Simulation summary

r2SCAN+rVV10 predicts that 1T-NbSe2 (P-3m1, #164) has a unit-cell parameter a of 3.489 Å and a lattice parameter c of 6.281 Å. In experiments on NbSe2 (P-3m1), a = 3.53, c = 6.29 Å (CdI2 type, listed with 1050 C).
r2SCAN meta-GGA predicts that PbZr (Pnma, #62) has a unit-cell parameter a of 7.632 Å, a lattice parameter b of 4.452 Å, a lattice parameter c of 5.786 Å, a theoretical density of 10.08 g/cc, an avg. NN distance r_NN of 2.967 Å and an avg. distance from Zr to its 5 NNs of 2.992 Å.
r2SCAN meta-GGA predicts that Nb on the Pb site (Nb_Pb) in PbO2 (Pnma, #62) (12.5% Nb) has a unit-cell parameter a of 7.981 Å, a lattice parameter b of 3.572 Å, a lattice parameter c of 5.663 Å, an average nearest-neighbor distance at the 7-coordinate dopant site of 2.106 Å and a ΔV_atom/V_atom of 0.257 %.
r2SCAN meta-GGA gives Au substituting for Mg in MgGeP2 (I-42d) (1 in 10) a unit-cell parameter a of 5.764 Å, a lattice parameter c of 10.54 Å, an average nearest-neighbor distance at the 4-coordinate dopant site of 2.450 Å and a ΔV_atom/V_atom of -0.751 %.
r2SCAN+D3(BJ) gives Br on the S site (Br_S) (next to 2 Ti and 1 Zr) in ordered Zr0.5Ti0.5S2 (C2/m, #12) (1 in 24) a unit-cell parameter a of 13.14 Å, a lattice parameter b of 3.552 Å, a lattice parameter c of 6.154 Å, an average nearest-neighbor distance at the 3-coordinate dopant site of 2.773 Å and a ΔV_atom/V_atom of 1.167 %.
r2SCAN meta-GGA predicts that HfSc4N4 (R-3m, #166) has a unit-cell parameter a of 3.201 Å and a lattice parameter c of 39.37 Å.
r2SCAN+rVV10 predicts that W6PCl17 (Imm2) has a unit-cell parameter a of 6.759 Å, a lattice parameter b of 15.75 Å and a lattice parameter c of 10.07 Å.
HSE06 hybrid DFT gives Bi on the Hf site (Bi_Hf) in HfLa2CaO6 (R3, #146) (1 in 4) a unit-cell parameter a of 5.936 Å, a lattice parameter c of 14.92 Å, an average nearest-neighbor distance at the 6-coordinate dopant site of 2.224 Å and a ΔV_atom/V_atom of 1.803 %.